* monoclinic Na3BSeS2 (No. 15): r²SCAN mean electron effective mass 1.33 electron masses
* cubic Sn3Si5 (No. 215): r²SCAN mean electron effective mass 0.18 electron masses
* monoclinic InGaAlN3 (No. 8): PBEsol mean electron effective mass 0.16 electron masses
* monoclinic Ta3NbN4O4 (No. 8): PBEsol (remark: doubtful) mean electron effective mass 0.90 electron masses
* InAlSSe (Pm): PBE+rVV10L (remark: doubtful) mean electron effective mass 0.19 electron masses
* monoclinic Ge2SSe (No. 11): LDA mean electron effective mass 0.24 electron masses
* rutile HfO2 (P42/mnm): r²SCAN mean electron effective mass 0.77 electron masses
* W2Mo2Se3STe4, nanosheet: GLLB-SC mean electron effective mass 0.47 electron masses